Calculated properties

crystal  space group  method  enthalpy of formation [eV per atom]
ZnNb6S8  P-3  r2SCAN  -1.15
ErNi2P2  I4/mmm, #139  r2SCAN  -1.10
Cr$_5$Se$_8$  P-3m1  r2SCAN  -0.78
CaRhZnSi$_2$  I-4m2  r2SCAN  -0.64
Sr$_3$PaO$_6$  R-3  r2SCAN  -3.21
CuGaRhO4  Imma  r²SCAN+U  -1.34
RhIr2Cu  C2/m  r2SCAN  0.03
Y$_3$Ni$_8$Rh  R-3m  r2SCAN  -0.41